Simulation summary

orthorhombic lanthanum tantalate by hybrid DFT (HSE06) → computed smallest valence-to-conduction band separation at the same k-point 5.19 eV, mass per unit volume 7.76 g/cm³, decomposition energy ΔE_d (compound minus competing phases) 7 meV atom⁻¹
La3Ta2N6 (lanthanum tantalum nitride) (I4/mmm, No. 139) by DFT (r2SCAN) → bulk modulus B_0 172 GPa
Li2CdSb (lithium cadmium antimonide) (Fm-3m, No. 225), (211) surface by r2SCAN+rVV10 → E_vac − E_F 4.02 eV
Th2Se3 (Pnma), (301) surface by DFT (r2SCAN) → E_vac − E_F 3.54 eV
SrNi4Sn2 (I4/mcm), (100) surface, no spin by DFT (PBEsol) → E_vac − E_F 2.90 eV
orthorhombic bismuth vanadate by r2SCAN+rVV10 → E_f -2.16 eV/atom
LaMgHg (P-62m) by r2SCAN+rVV10, with faces that a learned potential relaxed and DFT didn't → nanoparticle formation energy ΔE_f at a size of 5 nm, using slab models relaxed only with a machine-learned interatomic potential -0.269 eV/atom
defect chalcopyrite HgAl2S4 by DFT (r2SCAN) → mass per unit volume 3.99 g/cm³, decomposition energy ΔE_d (compound minus competing phases) -31 meV atom⁻¹, E_coh per atom 3.77 eV/atom; vs expt.: density 4.08 g/cm³ (tetragonal, chalcopyrite type)